[r2SCAN] Au3Ga [Cmcm]: mean Bader charge (Au) = -0.25 e, mean Bader charge (Ga) = 0.76 e